Calculated properties

transition-state theory on rev-vdW-DF2//r2SCAN+rVV10 run on amorphous SiO2 with 4.1 F/nm², etch step (*O)2SiF2 + CF3(g) → (*O)SiF2• + *OCF3 (CF3• breaking the Si-O back bond, from the O side; once the site has reacted with 1 HF), initial bond lengths at one Si site: Si–F 1.56 and 1.57 Å, Si–O 1.60 and 1.60 Å, cell area 1.45 nm² (remark: r2SCAN+rVV10 missed its lab check on barriers; a structure isn't fully relaxed; one patch of a glass that a learned potential made; one site of one small amorphous model; semilocal DFT tends to lower or remove radicals' barriers; the surface is metastable, as it has a lower form) finished: log10 of the rate in s⁻¹ at which a free site reacts over the barrier with the gas at 1 Torr, 25 °C = -50.0, log10 of the rate in s⁻¹ at which a free site reacts over the barrier with the gas at 1 Torr, 250 °C = -27.8, log10 of the rate in s⁻¹ at which a free site reacts over the barrier with the gas at 1 Torr, 600 °C = -15.9
transition-state theory on RPBE//r2SCAN+rVV10 run on H/Ge(100)-(2×1) with H-Ge-Ge-H dimers, etch step (*Ge)2(*GeH)GeH + NF2(g) → (*Ge)2(*GeH)Ge• + NHF2(g) (NF2• taking H), simulation cell of 1.28 nm² (remark: r2SCAN+rVV10 missed its lab check on barriers; semilocal DFT tends to lower or remove radicals' barriers) finished: log base 10 of the number of barrier crossings per second per open site from the gas at 25 °C and 1 Torr = -2.7, log base 10 of the number of barrier crossings per second per open site from the gas at 250 °C and 1 Torr = -0.5, log base 10 of the number of barrier crossings per second per open site from the gas at 600 °C and 1 Torr = 1.0
transition-state theory on rev-vdW-DF2//r2SCAN+rVV10 run on Si(111):H (1 H per top Si), etch step (*Si)3Si(OCH3) + H2O(g) → (*Si)2Si(OCH3)(OH) + *SiH (H2O breaking the Si-Si back bond), simulation cell of 1.15 nm² (remark: r2SCAN+rVV10 missed its lab check on barriers) finished: log base 10 of the number of barrier crossings per second per open site from the gas at 25 °C and 1 Torr = -23.2, log base 10 of the number of barrier crossings per second per open site from the gas at 250 °C and 1 Torr = -12.2, log base 10 of the number of barrier crossings per second per open site from the gas at 600 °C and 1 Torr = -6.2, log₁₀ of the surface reaction rate constant k (s⁻¹) from the adsorbed state at 25 °C = -17.9, log₁₀ of the surface reaction rate constant k (s⁻¹) from the adsorbed state at 250 °C = -5.5
transition-state theory on HSE06-D3(BJ)//r2SCAN+rVV10 run on Si0.5Ge0.5(100)-(2×1) surface, each dimer atom capped by one Cl, etch step H(g) → H (on the site's own Ge), with the surface's Ge-Si and Ge-Cl parted, and Si-Cl formed (the first reaction of H• near the Ge-Si back bond of (*Si)GeCl3; once the site has reacted with 2 Cl2), initial Ge site coordination: 3 Cl at 2.17/2.17/2.17 Å + 1 Si at 2.52 Å, A_cell = 1.22 nm² (remark: this method missed its lab check on barriers; another bond may react more easily; includes the strain of a crowded layer; one random arrangement of the alloy; semilocal DFT tends to lower or remove radicals' barriers; the path was followed in a higher electronic state) finished: log10 of the rate in s⁻¹ at which a free site reacts over the barrier with the gas at 1 Torr, 25 °C = -0.9, log10 of the rate in s⁻¹ at which a free site reacts over the barrier with the gas at 1 Torr, 250 °C = 1.7, log10 of the rate in s⁻¹ at which a free site reacts over the barrier with the gas at 1 Torr, 600 °C = 3.0